Crystal  Space group  Case  Method  Calculated bandgap energy [eV]
tetragonal PdMoTa4  P4/mmm, #123  -  HSE06  0.00
trigonal TaHf2Se4Te2  P3m1, #156  ε_[1-100] = +1%, uniaxial  HSE06+D3(BJ)  0.00
InAl5  P4/mmm  -  BEEF-vdW  0.00
hexagonal MoYC2  P6_3/mmc, #194  in the ScMoC2 lattice  HSE06  0.00